Simulation summary

At the r2SCAN level, the (01-12) surface of Sc2(CN2)3 [R-3c] shows an ionization potential of 6.62 eV.
At the r2SCAN level, TiSi [No. 141] shows a bulk modulus of 155 GPa.
According to HSE06, LiScU2O4Cl8 [C2/m] has a calculated band gap of 3.47 eV.
At the r²SCAN+U+rVV10 level, NaAgNi2V2O8 [No. 2] shows a bulk modulus of 86 GPa.
According to r²SCANh, La7Cu8GaO16 [P-1] has a calculated least direct gap of 3.08 eV, a density of 5.51 g/cm³ and an energy above competing phases of 64 meV/atom.
At the r2SCAN level, Sr3S2F2 [No. 199] shows a density of 3.27 g/cm³ and a cohesive energy of 4.87 eV/atom.
According to r2SCAN, a neutral missing oxygen atom (VO) in Mn4Sc3HfTi8O24 [No. 146] has a change of the net moment by a vacancy of 0.00 μB.
According to r²SCAN+rVV10, ThSe2 [P-3m1] (element: Se) has an energy of a vacancy of Se in a face of 4.84 eV.
According to r2SCAN, Ag3Si8H8I3 [No. 150] has a net moment of 0.00 μB per atom.
At the HSE06 level, TaBr3Cl [C2/m] shows a net moment of 0.00 μB per atom.
According to r2SCAN, a neutral missing nitrogen atom (Va(N)) in Mn4VN5 [No. 129] (at the N-rich extreme) has a defect formation energy of 0.63 eV.
At the the study of adsorption in BEEF-vdW (on RPBE's structures) level, the (001) facet of WCrAs4 [No. 12] (slab: large) shows a spread of the adsorption energy of H over BEEF-vdW's ensemble of 0.20 eV.
At the r²SCAN+rVV10 level, Ag3TeBr [No. 198] shows a bulk modulus of 39 GPa.
According to r2SCAN, WOs [No. 51] has a density of 20.75 g/cm³, an energy above competing phases of 153 meV/atom, a cohesive energy of 7.89 eV/atom and a states at Fermi level of 0.97 per eV per atom.
At the r²SCAN+U level, Sr7Co16PdO32 [No. 6] shows an energy of formation of -1.65 eV per atom.
At the HSE06 level, quadruple perovskite BiMn7O12 [No. 12] (remark: the magnetic order is undecided) shows a largest atomic moment of 3.38 μB, a magnetisation of 1.57 T and a lead of parallel spins over the best other order of 0.0 meV per magnetic atom.